Computed values

When Pb3SSeTe (P3m1) is calculated with SevenNet-l3i5 (machine-learned potential), the volume is 30.7 Å³/atom.